[r2SCAN] Ba₂Ag₃AlGe₄ in P-4m2, no. 115: volume-normalised absorption cross-section of a small spherical particle in water over 400–700 nm = 16 μm²/μm³, volume-normalised absorption cross-section of a small spherical particle in water over 700–1350 nm = 8.7 μm²/μm³
[r2SCAN] La₅Ru₃Ge₂ in I2₁3, no. 199: volume-normalised absorption cross-section of a small spherical particle in water over 400–700 nm = 12 μm²/μm³, volume-normalised absorption cross-section of a small spherical particle in water over 700–1350 nm = 4.2 μm²/μm³
[r2SCAN] LaRhIrGa2 in I-4m2: volume-normalised absorption cross-section of a small spherical particle in water over 400–700 nm = 18 μm²/μm³, volume-normalised absorption cross-section of a small spherical particle in water over 700–1350 nm = 5.9 μm²/μm³
[r2SCAN] SrCaRu2Si4 in Pm: volume-normalised absorption cross-section of a small spherical particle in water over 400–700 nm = 15 μm²/μm³, volume-normalised absorption cross-section of a small spherical particle in water over 700–1350 nm = 8.9 μm²/μm³
[r2SCAN] Ti₅TaNb₂ in Cm, no. 8: volume-normalised absorption cross-section of a small spherical particle in water over 400–700 nm = 13 μm²/μm³, volume-normalised absorption cross-section of a small spherical particle in water over 700–1350 nm = 4.7 μm²/μm³
[r2SCAN] EuAg₂Si₂ in I4/mmm, no. 139: volume-normalised absorption cross-section of a small spherical particle in water over 400–700 nm = 19 μm²/μm³, volume-normalised absorption cross-section of a small spherical particle in water over 700–1350 nm = 9.7 μm²/μm³
[r2SCAN] Pd₂AuAl₂ in Cmc2₁, no. 36: volume-normalised absorption cross-section of a small spherical particle in water over 400–700 nm = 22 μm²/μm³, volume-normalised absorption cross-section of a small spherical particle in water over 700–1350 nm = 5.0 μm²/μm³
[r2SCAN] Ru3PtAl4 in R-3m: volume-normalised absorption cross-section of a small spherical particle in water over 400–700 nm = 16 μm²/μm³, volume-normalised absorption cross-section of a small spherical particle in water over 700–1350 nm = 12 μm²/μm³
[r2SCAN] La₂Ir₄ZnGa₃ in P-4m2, no. 115: volume-normalised absorption cross-section of a small spherical particle in water over 400–700 nm = 13 μm²/μm³, volume-normalised absorption cross-section of a small spherical particle in water over 700–1350 nm = 4.2 μm²/μm³
[r2SCAN] PrTiGe in P4/nmm: volume-normalised absorption cross-section of a small spherical particle in water over 400–700 nm = 15 μm²/μm³, volume-normalised absorption cross-section of a small spherical particle in water over 700–1350 nm = 5.7 μm²/μm³
[r2SCAN] TaNb4W4 in I4/mmm: volume-normalised absorption cross-section of a small spherical particle in water over 400–700 nm = 12 μm²/μm³, volume-normalised absorption cross-section of a small spherical particle in water over 700–1350 nm = 4.4 μm²/μm³
[r2SCAN] CaMoB₃ in P2₁/m, no. 11: volume-normalised absorption cross-section of a small spherical particle in water over 400–700 nm = 17 μm²/μm³, volume-normalised absorption cross-section of a small spherical particle in water over 700–1350 nm = 6.1 μm²/μm³